* Sc2CrRh5B2 in P4/mbm: DFT-r2SCAN ω_p 2.35 eV, RMS Fermi velocity 3.04 ×10⁵ m/s, electrical resistivity times electron MFP 31.5 ×10⁻¹⁶ Ω m², lowest plasma frequency ω_p 1.85 eV, Drude plasma energy (maximum over directions) 3.13 eV, resistivity–mean free path product along the best axis 19.6 ×10⁻¹⁶ Ω m²
* Ca2MgRh5B2 in P4/mbm: DFT-r2SCAN average QTAIM charge of Ca 1.31 e, average QTAIM charge of Mg 1.55 e, average QTAIM charge of Rh -0.82 e, average QTAIM charge of B -0.03 e
* monoclinic ScPd2Cu2 in C2/m: DFT-r2SCAN reflectance at 450 nm 50 %, reflectance at 550 nm 50 %, reflectance at 633 nm 49 %, reflectance at 650 nm 50 %
* monoclinic Ag3InGa8Se14 in Cm: r2SCAN+rVV10 heat of formation -0.61 eV per atom
* triclinic C20H34N4O4S2 in P-1: r2SCAN+rVV10 effective mass of electrons 1.70 m_0
* monoclinic BiAuOS in C2/m: DFT-HSE06 calculated energy gap 0.30 eV
* rhombohedral Sr3Pd7Au2 in R-3m: DFT-r2SCAN electronic density of states at the Fermi level N(E_F) 0.43 per eV per atom
* LaPt3Si in P4mm: DFT-r2SCAN 5d-projected electron count per La site in the occupied bands 2.1, occupied La 5d band centre relative to E_F -3.48 eV, 4f-projected electron count per La site in the occupied bands 0.2, occupied La 4f band centre relative to E_F -2.63 eV, 5d-projected electron count per Pt site in the occupied bands 9.0, occupied Pt 5d band centre relative to E_F -3.80 eV